{"formula": "Ag at the Σ3 (112)[1-10] symmetric tilt grain boundary in fcc Ir", "case": "substituting for Ir 3.7 Å from the boundary plane, one solute atom per 0.72 nm²", "xc": "r2SCAN meta-GGA", "remark": "this method missed its lab check", "ΔE_seg (bulk Ir substitutional reference, negative = exothermic segregation) [eV]": -0.21}